Ag4SeS3 [Pm] was studied in PET-OMat-S (machine-learned potential) (remark: doubtful: the cell and its end members may not have kept one structure), where its energy of mixing from AgSe and AgS in the C2/m structure equals 2.813 meV/atom.